Formula; Space group; Case; Method; MFA Curie temperature from a fit to different magnetic orderings [K]; Weiss constant from a fit to ordered spin states [K]; Magnon bandwidth W from a fit to the energies of magnetic configurations [meV]; Dsw (energy-mapping method) [meV Å²]
Fe3GaO6; Pna2_1; transition: Curie; r2SCAN+U fit to orders; 684; -798; 100; 174